wurtzite AlN in P63mc, B on Al's site next to interstitial N, in its lowest form at each charge by HSE06 hybrid DFT (remark: not checked against measurements) → V_rel (q = 0) 0.1 Å^3, strain derivative of the formation energy in charge state 0 under tensile biaxial strain in the (001) plane -61 meV/%, strain sensitivity of the defect formation energy under [100] uniaxial tensile stress, signed minimum over orientations (q = 0) -71 meV/%, highest slope of formation energy vs. tensile strain among defect orientations, uniaxial stress along [100], charge 0 77 meV/%
amorphous Si28B24N54C8H10 cell representing SiBCN with 8 at.% H, reaction Si-C + H2O → Si-OH + H-C of one molecule with one Si-C bond, unreacted molecule next to one representative bond, d(Si–C) = 1.9 Å, attacked Si bound to 2 N + 2 C, leaving C to 2 B + 2 Si, angles to the bond at C = 95°, 115°, 130° by r2SCAN+rVV10 (remark: the glass is a bond-switching model) → Bader effective charge of the Si being attacked 2.89 e, partial charge (Bader) on the leaving C -2.62 e, AIM charge on the oxygen atom from the reactant molecule -1.29 e, QTAIM charge of the transferred H atom 0.62 e